DFT results

| Crystal | Space group | System | Theory | Remark | Result |
|---|---|---|---|---|---|
| 2×1-reconstructed 3C-SiC(001) surface, otherwise fully H-terminated | - | reaction SiH3CH3(g) → SiH2CH3* + H* (dissociative adsorption) at the two atoms of one dimer (bare Si and bare Si), in-plane supercell area 1.52 nm² | HSE06-D3(BJ)//r2SCAN+rVV10 | not checked against measurements | adsorption energy before reaction (negative if bound) -0.89 eV; reaction energy (from the separated reactants to the product) -3.41 eV |
| IGZO | P2/m | Al_{Zn}–V_{Zn} center, cation-ordered structure, total magnetic moment 1 μB for q = +2 and 0 μB for q = +1 | HSE06 hybrid DFT | one charge is never the lowest (negative U); such barriers missed their lab check, and real ones can be far lower | classical capture barrier from the configuration-coordinate curves (electron capture at charge +2) 0.03 eV; Marcus capture barrier (electron capture at charge +2) 0.05 eV; classical capture barrier from the configuration-coordinate curves (hole capture at charge +1) 0.02 eV; Marcus capture barrier (hole capture at charge +1) 0.03 eV |